- low-density amorphous InGaZnO4 (5.24 g/cm³), Zn atom (bonded to 4 O; 3.86 Å from the defect) at an O vacancy holding one H (charge -1; as H on metal; the missing O was bonded to 2 In and 2 Zn; nearest metals In at 1.5 Å, In at 2.1 Å, Zn at 2.5 Å, Zn at 2.6 Å and Ga at 3.9 Å): LAK on r²SCAN geometries (remark: such values missed their lab check; a learned potential made the glass; metals trap two of the electrons, and in HSE06 such forms are almost never as stable as charge +1) quadrupole coupling C_Q of ⁶⁷Zn -8.6 MHz